a Si vacancy with added 3 H near the interface of pseudomorphic Si0.75Ge0.25 on Si(001) (3.4 Å into the Si0.75Ge0.25 from interface 1) was studied in TASK (remark: one site in one model; shallow levels aren't counted), where its q(E_F = E_VBM), Si0.75Ge0.25 equals 0.00 e and its q (E_F at Si0.75Ge0.25 CBM) equals -1 e.